[r2SCAN+rVV10 on rev-vdW-DF2 geometries] bare Co(0001) surface, ordered monolayer of the phosphonic acid C12H11O3P (R-PO(OH)2 → RPO3H* + ½ H2, R = biphenyl-4-yl) (remark: not checked against measurements; a small difference, which magnifies errors): incremental reaction energy per added molecule (3.17 → 3.81 nm⁻², negative if exothermic) = -1.8 eV, incremental reaction energy per added molecule (3.81 → 4.76 nm⁻², negative if exothermic) = -2.3 eV
[harmonic transition-state theory on optB88-vdW//rev-vdW-DF2] the reaction MoO2Cl2* → MoO2Cl* + Cl* on Si-terminated Mo3Si(110) precovered with 7.4 CH3 per nm², 1.35 nm² cell (remark: the same calculation in rev-vdW-DF2 missed its lab check on clean surfaces' barriers; the surface itself rearranges; the layer rearranges into a higher form than its reference, and a lower one may exist; the layer has a lower arrangement that the search missed; the saddle has no imaginary mode on a rigid slab; may be too fast, as any rise to the separated fragments isn't counted): log10 of the forward rate coefficient in s⁻¹ at 200 °C = 4.8, log10 of the forward rate coefficient in s⁻¹ at 300 °C = 6.1, log10 of the forward rate coefficient in s⁻¹ at 400 °C = 7.1
[PBEsol on HSE06 geometries] hafnon (hafnium silicate), Zn substituting for Hf, charge -1, spin 1/2, about Cs symmetry, nucleus: O with 1 Si at 1.57 Å and 1 Hf at 2.09 Å, 2.54 Å from the atom with the most spin (remark: this charge is never the stable one): isotropic hyperfine parameter a for ¹⁷O = -10.5 MHz, ¹⁷O anisotropic hfi parameter (A∥ − a)/2 = -20.9 MHz, N↑ − N↓ in the atom's Voronoi cell = 0.134 electrons
[rev-vdW-DF2] subsurface B_i at the Al-terminated γ-TiAl(110) surface, indices of the four-atom cell, 1.5 B atoms/nm², most stable site up to 2.15 Å deep: vertical position of B above the clean surface's outermost atoms = -2.61 Å, shortest B–Al distance = 2.09 Å, shortest B–Ti distance = 2.13 Å, Bader charge on B = -2.44 e
[rev-vdW-DF2//r2SCAN+rVV10] OH-covered SiO2 (101) surface (α-cristobalite model) with 4.9 (Si-O)3Si-OH groups per nm², etch step (*NH)3SiF + HF(g) + HF(g) → (*NH)2SiF2 + *NH2 + HF(g) (HF breaking the Si-N back bond, with a second HF as the proton's relay; NH in place of three of the site's O neighbours), 1.63 nm^2 surface supercell (remark: not checked against measurements; a better way to the gas may need less): desorption energy of the volatile product = 0.51 eV
[G0W0@ωB97X-D3(BJ)//ωB97X-D3(BJ)] gaseous Rh(CO), name: carbonylrhodium (remark: not checked against measurements): ionisation energy of occupied level 7, counted from the highest, degenerate levels grouped = 15.4 eV, ionisation energy of occupied level 8, counted from the highest, degenerate levels grouped = 18.6 eV, ionisation energy of occupied level 9, counted from the highest, degenerate levels grouped = 34.3 eV
[HSE06 hybrid DFT] m-zirconium dioxide, pair made of Ti substituting for Zr and N substituting for O, charge 0, spin 1/2, on the O site with 3 Zr at a mean 2.09 Å, about C1 symmetry, nucleus: O with 1 Ti at 1.86 Å and 2 Zr at 2.15 to 2.22 Å, 2.66 Å from the atom with the most spin (remark: this charge is never the stable one): ¹⁷O HFC principal value Aii (lowest in magnitude) = -3.41 MHz, ¹⁷O principal hyperfine coupling constant (middle by magnitude) = -4.03 MHz, ¹⁷O HFC principal value Aii (greatest in magnitude) = -31.6 MHz, core spin-polarisation contribution to A_iso(¹⁷O) = 7.97 MHz
[r2SCAN ΔSCF on r2SCAN+rVV10 geometries] TiN(111), with a full layer of NH in the places of the next N, Si atom (in SiH3; bonded to 3 H, and to N of the surface) of the adsorbed product of the step N-H* + SiH3(NiPr2) → N-SiH3* + HNiPr2, coverage 1.08 per nm² (remark: its lab check passed, but had no case like this; an idealized termination; the product may have lower forms; the hole is probably overscreened in this small cell): BE(Si 2p3/2) relative to the Fermi edge with single-line experimental calibration = 101.07 eV
[r2SCAN meta-GGA] P-segregated Cu(001)/TiN(001) coincidence interface, ground-state interstitial site, one solute per 0.83 nm² of interface, 13:9 surface-cell match, rotation angle 33.7°, TiN under 1.5% and 1.5% in-plane strain (remark: not checked against measurements; an idealized interface, with no sites tried inside the TiN): impurity segregation energy with respect to the substitutional position in bulk Cu (negative = attractive) = -0.85 eV
[r2SCAN + T-matrix] germanium, interstitial Ni, charge-neutral (remark: not checked against measurements; rough, as an atom is too loosely held to be harmonic): f_res,min from the phonon scattering phase shifts, sharp or broad resonance = 1.5 THz
[HISS] gallium nitride, pair made of a N interstitial and In substituting for Ga, total spin moment of 1 μB in the +2 charge state and 2 μB in the +1 charge state (remark: the pair isn't bound at some charges; such values missed their lab check): vertical luminescence energy for conduction-band electron capture, initial defect charge +2 = 2.21 eV, vertical photoionisation energy for hole release from charge state +2 = 1.85 eV
[HSE06 on r2SCAN geometries] amorphous oxide with a metal composition of In:Ga:Zn = 3:2:1, O atom (neighbours Ga at 1.91 Å (which has 5 O), In at 2.06 Å (6 O), In at 2.18 Å (6 O), In at 2.32 Å (6 O); 2.36 Å from the defect) at an O vacancy (charge +2; the missing O was bonded to 3 In and 1 Zn; nearest metals In at 2.3 Å, In at 2.3 Å, Zn at 2.5 Å, In at 2.5 Å and Ga at 3.4 Å) (remark: such values missed their lab check; a learned potential made the glass; includes a lasting rearrangement of the glass): ¹⁷O quadrupole coupling C_Q (eQV_zz/h) = 1.66 MHz, electric-field-gradient (EFG) asymmetry η = 0.30
[r2SCAN on HSE06 geometries] α-aluminum oxide (R-3c, no. 167), pair made of La substituting for Al and La substituting for Al, charge -1, spin 1/2, about C1 symmetry, nucleus: O with 3 Al at 1.79 to 1.98 Å and 1 La at 2.20 Å, 2.2 Å from the atom with the most spin: eQV_zz/h at the ¹⁷O nucleus = 3.75 MHz, N↑ − N↓ in the atom's Voronoi cell = 0.087 electrons
[r2SCAN with half a core hole] amorphous In-Ga-Zn oxide (In:Ga:Zn = 3:1:2), O atom (neighbours Ga at 1.94 Å (which has 4 O), In at 2.22 Å (5 O), In at 2.22 Å (5 O), In at 2.30 Å (6 O); 1.67 Å from the defect) at an O vacancy (charge +2; the missing O was bonded to 2 In, 1 Ga and 1 Zn; nearest metals In at 2.0 Å, Ga at 2.1 Å, In at 2.6 Å, Zn at 2.8 Å and Zn at 3.2 Å), 1 eV broadening, energy scale calibrated to ZnO's measured peak (remark: not checked against measurements; a learned potential made the glass; includes a lasting rearrangement of the glass): cross section at the 1st of 3 maxima in the O K-edge NEXAFS spectrum = 1.15 Mb, absolute height of the 2nd of 3 peaks in the oxygen K-edge absorption spectrum = 1.10 Mb, O K-edge absorption cross section at the 3rd of 3 peaks = 0.92 Mb
[ωB97M-V/SMD//B3LYP-D4] intermediate in the aqueous oxidation of the Si-Si bond of Si(OH)-Si at a corner of a ten-atom cage cut from silicon and capped with H, as on a (111) face (a cluster model of silicon) by H2SO5, 3 further explicit waters, etchant at 1 mol/L, its parts already together, multistep oxidation; at this point: adduct: Wiberg bond index of the Si–Si bond to the leaving group = 0.91, IAO charge on the central Si atom = 0.65 e, intrinsic atomic orbital (IAO) charge of the departing silicon = 0.20 e
[PBEsol ΔSCF on r2SCAN+rVV10 geometries] clean Cu(100) surface, C atom (bonded to H, 2 C and Ru, and to Cu of the surface) of intact adsorbed Ru(EtCp)2, coverage 0.99 × 10¹⁴ cm⁻² (remark: not checked against measurements; partly dissociated, with a bond stretched by over 18%): C 1s core-level shift (CLS), vacuum-aligned by adding the adsorbate-free surface's work function, referenced to C bonded to H, 2 C and Ru in an isolated Ru(EtCp)2 molecule (heavy-neighbour distances 1.43, 1.43 and 2.18 Å) = -0.82 eV
[B3LYP-D4/C-PCM] transition structure of the aqueous acid hydrolysis (H3O⁺) of W-O in the WO2(OH)-OWO2OH model cluster of WO3, 2 further explicit waters, etchant at 1 mol/L, hydrolysis; at this point: W-O breaks: W–O distance to the leaving group = 3.004 Å, imaginary frequency (absolute value) = 46 cm^-1
[HSE06 ΔSCF on r2SCAN geometries] indium gallium oxide (amorphous, 1 In per 5 Ga), Ga atom (with a share of the trapped electrons; neighbours O at 1.85, 1.91 and 1.98 Å; nearest metal Ga at 2.44 Å; 4.99 Å from the defect) at interstitial H (charge -1; as a hydroxyl; nearest metals Ga at 2.6 Å, Ga at 2.6 Å, Ga at 2.7 Å, Ga at 2.8 Å and Ga at 3.0 Å) (remark: not checked against measurements; a learned potential made the glass; metals trap two of the electrons, and in HSE06 such forms are almost never as stable as charge +1; includes a lasting rearrangement of the glass; without the cell's charged background, about 0.2 eV higher per unit of positive charge): Ga 2p BE shift vs. mean Ga BE of the defect-free film = -0.10 eV
[rev-vdW-DF2] SiHI2/NiSi(111) adsorption system (Ni/Si-terminated, 2.6 PF3/nm² preadsorbed), cell cross-section 1.16 nm^2 (remark: an adsorbed state may be short-lived): Bader charge on the adsorbate (net) = -0.15 e, change in work function due to adsorption = -0.13 eV, ω_max of the adsorbate (harmonic) = 2171 cm^-1
[DFT (PBEsol)] ZrN (Fm-3m), randomly placed Si atoms on Zr sites, 5.8 per 100 lattice sites, or 12% of the Zr sites: rms displacement u_rms of atoms from their lattice sites = 0.19 Å, largest principal lattice strain in any cell vs. the perfect crystal at the same volume (±2 points) = 0.3 %
[r2SCAN meta-GGA] interstitial H close to the interface of Al2O3 on the As-terminated (001) surface of GaAs, 2.4 Å into the GaAs from interface 2, the lower As-terminated (001) face of GaAs against Al2O3, bonded to 1 As at charge +1, bonded to 1 Ga at charge -1 (remark: one site in one model; its depth differs with its charge; the same calculation in HSE06 missed its lab check): effective Hubbard correlation energy U of the defect at charge 0 = -1.97 eV
[HSE06 on r2SCAN+rVV10 geometries] vacancy-compensated Y-doped Pca2₁ HfO2 (Y on 12.5% of cation sites, vacancies on 3.12% of O sites) with the dopants filling adjacent cation planes normal to b in turn, mechanically free, Hf28Y4O62 cell, lowest of the unconstrained pathways found for reversing the polarization of 32 formula units (remark: not checked against measurements): ferroelectric switching barrier = 40.3 meV per formula unit
[PBEsol ΔSCF on r2SCAN+rVV10 geometries] clean W(110) surface, C atom (in C2H6Ga; bonded to 3 H and Ga) of the adsorbed product of the step GaMe3 → GaMe2* + Me*, coverage 0.88 × 10¹⁴ cm⁻² (remark: its lab check passed, but had no case like this; the product may have lower forms): BE(C 1s) relative to the Fermi edge with single-line experimental calibration = 283.53 eV
[r2SCAN meta-GGA] silicon, pair made of substitutional Te and substitutional S, charge +1, nearly C3v symmetry, atom: the defect's S, with 3 Si as neighbours (remark: a nearby empty level may soften the modes too much): largest eigenvalue of the on-site force-constant matrix (all other atoms held fixed) = 10.1 eV/Å², middle eigenvalue of the on-site force-constant matrix with all other atoms held fixed = 7.71 eV/Å², minimum principal value of the onsite force-constant tensor Φii (all other atoms clamped) = 3.55 eV/Å²